r²SCAN run on Hg4B4O8·H2O (C2) finished: ΔHf = -1.58 eV atom⁻¹
r²SCAN run on calcium metatantalate (CaTa2O6) (#62) finished: optical permittivity ε_opt = 4.56, frequency of the lowest Γ-point optical mode = 49 cm-1, ω_max(Γ) with LO–TO splitting = 906 cm-1, mean infrared-active phonon frequency = 156 cm-1